At the DFT-r2SCAN level, Ag3Sn [Pm-3m] shows a bulk modulus of 89 GPa.